Computed values

| Compound | Symmetry | Case | observed | Method | Remark | Result |
|---|---|---|---|---|---|---|
| PtNiGeSi(100) surface | Pmn2$_1$ | thickness t = 7.0 Å | - | PBEsol | - | work function φ 4.85 eV |
| BiSb$_3$Se$_2$Te$_4$ | Cm | 2D sheet, 2 ML | - | HSE06@PBE | - | calculated band gap E$_g$ 0.64 eV |
| Hg3S2Te | P3m1 | neutral S-on-Te antisite, 24-atom cell | - | PBEsol | - | mean radial displacement of the defect's first coordination shell (positive outward) -0.192 angstrom; largest atomic shift in the host crystal 0.261 angstrom |
| Ti$_4$InAlC$_2$ | P$\bar{6}$m2 | neutral carbon vacancy, periodic cell with 32 atoms | - | LDA | - | mean radial displacement of the defect's first coordination shell (positive outward) 0.063 angstrom; largest atomic shift in the host crystal 0.067 angstrom |
| Hf$_3$CN$_2$(10$\bar{1}$0) surface | P$\bar{3}$m1 | thickness t = 5.6 Å | - | PBE | - | DOS within ~0.2 eV of E$_F$ 0.503 states/eV per atom |
| BiSbSeTe$_2$ | R3m | 2D sheet, 2 ML | - | LDA | - | calculated direct band gap 0.509 eV |
| HfTiN(010) surface | Cmmm | thickness t = 15.0 Å | - | PBE | doubtful: it includes the strain energy of another functional's geometry | γ$_{surf}$ 2.64 J/m2 |
| HfTaSe$_3$Te | Pm | neutral hafnium vacancy (next to 3 Se and 3 Te), supercell size: 24 atoms, reference: pure elements | - | PBE | doubtful: it includes the strain energy of another functional's geometry | formation energy 3.50 eV |
| antifluorite Mg$_2$Ge | Fm$\bar{3}$m | - | a = 6.39 Å | PBEsol | - | unit cell dimension a 6.360 angstrom |
| CuInSe$_2$(100) surface | Pmn2$_1$ | thickness t = 8.3 Å | - | PBE | - | average distance from each atom to its closest neighbor 2.456 angstrom; slab thickness between the outermost nuclei 6.779 angstrom; shortest interatomic distance 2.370 angstrom |
| zinc-blende AlAs | F-43m | neutral Al vacancy, 32-atom cell | - | RPBE | doubtful: the moment doesn't fit the electron count, so bands are partly filled on this k-mesh | total spin magnetic moment of the cell 1.889 μ_B; highest spin magnetic moment among all atomic sites 0.138 μ_B |
| Ag$_6$InSn | P4/mmm | indium-site cadmium, 1 of 4 replaced | - | AM05 | - | DOS within ~0.4 eV of E$_F$ 0.300 states/eV per atom |
| Pd$_2$GaSb(100) surface | Pmn2$_1$ | thickness t = 5.6 Å | - | PBEsol | - | γ$_{surf}$ 1.17 J/m2 |
| PdPtTe2 | Pm | - | - | PET-OMat-S (machine-learned potential) | - | K$_0$ 82 GPa |
| ScS | - | (110) film, about 9 Å thick, with La for the outermost Sc | - | PBEsol | - | DOS within ~0.2 eV of E$_F$ 0.733 states/eV per atom |
| Mg$_2$BrCl$_3$ | C2/m | 2D sheet, 2 ML | - | PBEsol+D3(BJ) | - | VBM depth below vacuum 8.14 eV |